First-principles data

Calculations on Zn impurity in IrO2 (P42/mnm) (chemical potentials bounded by the elemental phases or spontaneous vacancy formation, competing compounds not considered) with PBEsol on r²SCAN geometries (remark: the same calculation in r2SCAN missed its lab check; this route is in doubt) yield an Ir-rich equilibrium activation enthalpy of diffusion via V_Ir, with its most stable site as the zero of energy of 7.11 eV and an equilibrium activation energy for diffusion by the Ir vacancy mechanism, relative to its most stable site (O-rich limit) of 4.46 eV.